DFT results

YScSe2 (space group R3m) by r²SCANh -> magnetization M 0.00 Bohr magnetons per atom
Sc2Co3Be (space group R-3m) by DFT-r2SCAN -> magnetization M 0.59 Bohr magnetons per atom
YAg3Te3 (space group R-3) by DFT-r2SCAN -> magnetization M 0.00 Bohr magnetons per atom
PdAg2 (space group C2/m) by DFT-r2SCAN -> magnetization M 0.00 Bohr magnetons per atom